First-principles data

compound; symmetry; functional; enthalpy of formation [eV atom⁻¹]
LaO19Ta7; No. 1; HSE06; -3.0